Within anisotropic Eliashberg theory in PBEsol, Th₄C₃N in #221 is found to have an anisotropic Eliashberg T_c of 7.7 K. ZrTiTlC in #164 was studied in anisotropic Eliashberg theory in PBEsol, where its anisotropic Eliashberg T_c equals 0.0 K. Within anisotropic Eliashberg theory in PBEsol, TiMo in #74 is found to have an anisotropic Eliashberg T_c of 6.3 K. When Ti0.5Mo0.5 (alloy, β, Im-3m) is measured, the superconducting temperature is 1.8 K (polycrystal, quenched from 1100 °C, magnetic). Within anisotropic Eliashberg theory in PBEsol, Zr2ZnN in Cmcm is found to have an anisotropic Eliashberg T_c of 4.2 K. Within anisotropic Eliashberg theory in PBEsol, RbIr₂Sb₂ in #139 is found to have an anisotropic Eliashberg T_c of 0.2 K. Within anisotropic Eliashberg theory in PBEsol, SrRu₂B₂ in #139 is found to have an anisotropic Eliashberg T_c of 0.2 K. La₂Mg₃Al in #194 was studied in anisotropic Eliashberg theory in PBEsol, where its anisotropic Eliashberg T_c equals 5.7 K. Within anisotropic Eliashberg theory in PBEsol, Pt₅SnGe in #123 is found to have an anisotropic Eliashberg T_c of 0.0 K. Within anisotropic Eliashberg theory in PBEsol, ordered LiHg₀.₅Cd₀.₅ in #225 is found to have an anisotropic Eliashberg T_c of 0.8 K. BeB2 in P6/mmm was studied in anisotropic Eliashberg theory in PBEsol, where its anisotropic Eliashberg T_c equals 25.8 K. ThCoP in #109 was studied in anisotropic Eliashberg theory in PBEsol, where its anisotropic Eliashberg T_c equals 0.5 K. NaCaPdH₆ in #216 was studied in anisotropic Eliashberg theory in PBEsol, where its anisotropic Eliashberg T_c equals 3.7 K.